{"formula": "gaseous SbS2⁻", "case": "singlet, anion of: antimony disulfide", "xc": "ωB97X-D3(BJ)", "vibrational zero-point energy [eV]": 0.068}
{"formula": "gaseous InOI⁻", "case": "doublet, anion of: iodooxoindium", "xc": "ωB97X-D3(BJ)", "harmonic wavenumber of normal mode 1 of 3 in order of increasing frequency [cm^-1]": 81, "harmonic wavenumber of normal mode 2 of 3 in order of increasing frequency [cm^-1]": 144, "harmonic wavenumber of normal mode 3 of 3 in order of increasing frequency [cm^-1]": 539}
{"formula": "polar orthorhombic HfO2 (space group 29) with a cation-site Ce fraction of 6.25%", "case": "film orientation (001), -1% biaxial strain, Hf30Ce2O64 simulation cell, one quasi-random structure", "xc": "LDA", "remark": "not checked against measurements", "a-axis lattice constant [Å]": 5.148, "lattice parameter b [Å]": 4.956, "unit-cell parameter c [Å]": 5.063}
{"formula": "gas-phase negative ion formation via e⁻ + CdH2 → CdH⁻ + H", "xc": "r2SCAN-D4//ωB97X-D3(BJ)", "remark": "not checked against measurements", "thermodynamic threshold energy at 0 K [eV]": 2.06}
{"formula": "bare (001) face of TiSi2 in the C54 structure (Strukturbericht notation)", "case": "reaction RuCpEt(CO)2 → Ru(C5H5)(CO)2* + Et* (RuCpEt(CO)2 = dicarbonyl(cyclopentadienyl)(ethyl)ruthenium), A = 1.57 nm² per cell", "xc": "r2SCAN+rVV10", "remark": "this method missed its lab check on barriers; a higher saddle may lie on the way; the slab has a lower form", "ETS − E(separated reactants) [eV]": -1.45}
{"formula": "the (10-15)[1-210] symmetric tilt grain boundary in hcp Zr", "xc": "RPBE", "remark": "the same calculation in r2SCAN missed its lab check; may depend on the cell's size", "grain boundary formation energy [J m-2]": 0.677}
{"formula": "a-InGaZnO (In:Ga:Zn = 3:2:1)", "case": "Zn atom (bonded to 4 O; 3.68 Å from the defect) at interstitial H (charge +1; as a hydroxyl; nearest metals Ga at 2.4 Å, Zn at 2.5 Å, Ga at 3.1 Å, In at 3.2 Å and Zn at 3.7 Å)", "xc": "LAK on r2SCAN geometries", "remark": "such values missed their lab check; a learned potential made the glass", "⁶⁷Zn quadrupole coupling C_Q (eQV_zz/h) [MHz]": 21.0}
{"formula": "gas-phase dissociative electron attachment e⁻ + TaCl4(acac) → TaCl3(acac)⁻ + Cl", "case": "acac: acetylacetonato", "xc": "PBE0-D3(BJ)//ωB97X-D3(BJ)", "remark": "not checked against measurements", "thermodynamic threshold energy at 0 K [eV]": 2.05}